[r2SCAN meta-GGA] ScCu2Si2 (101) surface [I4/mmm, tetragonal], outermost layer Sc, subsurface Cu and, on the other side, outermost layer Cu, subsurface Si: γ_avg = 1.76 J/m2, tensile surface stress averaged over both faces and all in-plane directions = 0.4 N/m
[HSE06 hybrid DFT] Al2Ge2O7 [C2/c], N on O's site, site 8f at 0.1 0.08 0.1: (3+/2+) thermodynamic transition level above the valence band edge = 0.90 eV, (3+/2+) thermodynamic transition level below the conduction band edge = 4.72 eV, (2+/+) thermodynamic transition level above the valence band edge = 1.14 eV, (2+/+) thermodynamic transition level below the conduction band edge = 4.48 eV, (+/0) thermodynamic transition level above the valence band edge = 1.74 eV, (+/0) thermodynamic transition level below the conduction band edge = 3.88 eV
[HSE06 hybrid DFT] HfO2 [Pca21], B migration by the interstitial mechanism, polar orthorhombic, charge +3: E_mig along [0 0 1] = 0.74 eV
[r2SCAN with HSE06 band edges] MgBeO2 [Pna2_1, orthorhombic], Mg monovacancy: (−/2−) thermodynamic transition level above the valence band edge = 2.98 eV, (−/2−) thermodynamic transition level below the conduction band edge = 3.57 eV
[r2SCAN+rVV10] anti-Ruddlesden–Popper Ba4As2O [I4/mmm, tetragonal], neutral O monovacancy, O-rich growth conditions: E_f = 6.0 eV
[r2SCAN meta-GGA] Sc7Ge2Te2 (001) surface [Imm2, orthorhombic], outermost layer Te, subsurface 2 Sc: WF = 3.6 eV
[HSE06 hybrid DFT] DyPtSb [F-43m, cubic], substitutional Sn on the Sb site (remark: 4f levels left out): (0/−) thermodynamic transition level above the valence band edge = 0.01 eV, (0/−) thermodynamic transition level below the conduction band edge = 0.76 eV
[r2SCAN with HSE06 band edges] Nd(IO3)3 [P21/c], O vacancy, site 4e at 0.33 0.59 0.88, in equilibrium with the phases into which the crystal would decompose (remark: further charges may be stable): defect formation energy of the +2 charge state for E_F at the valence band edge = -2.00 eV, defect formation energy of the +1 charge state for E_F at the valence band edge = -0.23 eV, defect formation energy of the 0 charge state for E_F at the valence band edge = 1.57 eV
[r2SCAN meta-GGA] GaAlO2 (01-12) surface [R-3m, rhombohedral], outermost layer O, subsurface GaAl: WF = 4.4 eV
[r2SCAN with HSE06 band edges] Bi2W2O9 [Pbcn, orthorhombic], substitutional Nb on the W site: number of unpaired electrons (q = +2) = 1, number of unpaired electrons (q = +1) = 0.00, number of unpaired electrons (q = -1) = 0.00
[r2SCAN+rVV10] Cd0.257Zn0.743Se [F-43m, cubic], random substitutional alloy: mean atomic volume = 24 Å^3/atom
[HSE06 hybrid DFT] h-BN, complex formed by substitutional Al on the B site and substitutional Al on the B site: association energy for (Al_B–Al_B)⁺ from Al_B⁰ + Al_B⁰ + h⁺ (energy cost of separating the pair) = 0.73 eV
[r2SCAN+rVV10] Tl2Au2P2Se6 [C2/m], (100) surface, ending in Se over Tl: azimuthally averaged tensile surface stress = 0.3 N/m
[HSE06 hybrid DFT] MgTa1.786Bi0.214O6 [P4_2/mnm, tetragonal], random substitutional alloy: theoretical band-gap energy = 3.1 eV
[r2SCAN+U+rVV10] InMoF6 [C2/m, monoclinic]: net magnetic moment μ = 0.0 μ_B/atom
[r2SCAN+rVV10 with HSE06 band edges] SiS2 [P2_1/c, monoclinic], substitutional Cl on the S site, 4e site at (0.25, 0.14, 0.49), most favorable growth conditions for the defect (remark: further charges may be stable): midgap formation energy = 1.32 eV
[r2SCAN+U] Ruddlesden–Popper Sr2FeO3F (101) surface, outermost layer half a layer of Fe2O2, subsurface OF, from the bulk band edges: ionization potential = 4.5 eV
[r2SCAN+U] V2SiO5 [Fddd, orthorhombic], neutral vanadium monovacancy, V-rich growth conditions: E_f = 5.0 eV
[r2SCAN+rVV10 with HSE06 band edges] SnPO3F [P2_1/c, monoclinic], O on the F site: (0/−) thermodynamic transition level above the valence band edge = 1.56 eV, (0/−) thermodynamic transition level below the conduction band edge = 2.90 eV
[r2SCAN meta-GGA] CaLaAl3O7 (100) surface [P2_1, monoclinic], outermost layer Ca, subsurface half a layer of La and 2 O: E_SS − E_V (filled surface states) = 0.39 eV, azimuthally averaged tensile surface stress = -1.6 N/m
[r2SCAN+rVV10 with HSE06 band edges] chalcopyrite CuGaTe2, Te on the Ga site: E_ZPL (hole capture, initial charge -1) = 0.74 eV, Franck-Condon shift d_FC for capture of a hole by a center of charge -1 = 0.17 eV, average phonon energy for hole capture in charge state -1 = 10 meV, ΔE_b (classical, nonradiative hole capture, q = -1) = 0.46 eV, emission peak energy for radiative hole capture in charge state -1 = 0.57 eV, luminescence band width at 300 K for capture of a hole by the defect with charge -1 = 0.23 eV
[r2SCAN with HSE06 band edges] LiH [Fm-3m], interstitial Li, in the growth that favours it most: midgap formation energy = 0.82 eV
[r2SCAN+rVV10] CaAs (11-20) surface [P-62m, hexagonal], outermost layer Ca, subsurface 2 Ca and 6 As and, on the other side, outermost layer 2 Ca, subsurface Ca and 6 As: γ_avg = 0.87 J/m2, tensile surface stress averaged over both faces and all in-plane directions = 0.1 N/m
[r2SCAN meta-GGA] Gd4Ru6O19 (110) surface [I23, cubic], outermost layer O, subsurface O, GdO2 (out of GdO3) and Ru: WF = 5.4 eV